First-principles data

Crystal & Space group & System & Functional & Remark & Result \\
\hline
Ga$_3$AlP$_2$As$_2$ & #2 & - & PET-OMAD-S (machine-learned potential) & - & mixing energy relative to Ga$_2$PAs and Al$_2$PAs in the P21/m structure -5.222 meV/atom \\
molybdenum ruthenium germanide (MoRuGe$_4$) & #11 & (010) surface, 7.0 Å thick layer & DFT (PBEsol) & - & work function Φ 4.6 eV \\
TiTa$_2$W$_5$ intermetallic & #139 & scandium at the titanium position, substitution level 1/4 & BEEF-vdW & - & N(E) within ~0.4 eV of E$_F$ 0.917 states/eV per atom \\
scandium niobium boride (Sc$_2$NbB$_6$) & #191 & - & OFR2 & - & heat of formation -0.9 eV per atom \\
ZnCu$_2$SiSe$_2$Te$_2$ & #42 & tin at the silicon position, substitution level 1/4 & r2SCAN meta-GGA & - & calculated energy separation between the highest filled and lowest empty states 0.151 eV \\
TiTa$_3$C$_3$Si & #8 & - & r2SCAN meta-GGA & - & N(E) within ~0.4 eV of E$_F$ 0.307 states/eV per atom \\
Ni$_7$Ag$_2$ intermetallic & #162 & neutral nickel vacancy (next to 6 Ag and 6 Ni), 27 atoms per supercell & HSEsol & doubtful & total spin moment per cell 17.26 μB \\
Co$_7$Ga$_3$ intermetallic & #12 & - & SevenNet-l3i5 (machine-learned potential) & - & heat of formation -0.1 eV per atom \\